First-principles data

adsorbate-free Rh (111) facet, surface Rh atom (bonded to 9 Rh, and to N of the adsorbate; 0.3 Å above the adsorbate-free surface's top heavy atom; one of 2 alike) beside intact adsorbed Ta(NMe2)5, coverage 1.01 per nm² by r²SCAN+rVV10 (remark: at best metastable, as a reacted form is lower) => minimum bond distance r_min(Rh–Rh) 2.66 angstrom, d_max(Rh–Rh) 2.85 angstrom, Rh–N bond length to the adsorbate 2.17 angstrom